Formula & System & Functional & Remark & ¹⁷O quadrupolar coupling constant C_Q [MHz] \\
\hline
a-InGaZnO$_{4}$ (cooling rate 270 K/ps) & O atom (bonded to 1 In, 1 Ga and 2 Zn; 3.03 Å from the defect) at an O vacancy holding one H (charge -1; as H on metal; the missing O was bonded to 2 In and 2 Ga; nearest metals Ga at 2.1 Å, In at 2.4 Å, Ga at 2.4 Å, In at 2.8 Å and In at 3.2 Å) & HSE06 on r2SCAN geometries & such values missed their lab check; a learned potential made the glass; it may ionize in a larger cell; metals trap two of the electrons, and in HSE06 such forms are almost never as stable as charge +1; includes a lasting rearrangement of the glass & 1.74 \\